formula & space group & case & method & result \\
\hline
GeBi2Se2Te2 & I-4m2 & - & r²SCAN & ΔE$_{f}$ -0.11 eV/atom \\
Ga$_{3}$V$_{3}$N$_{8}$ & Pm & [001] axis strained uniaxially by -1.5% & GGA-PBEsol & maximum first-shell bond length around gallium 1.993 Å; avg. transverse strain ε$_{T}$ 0.385 % \\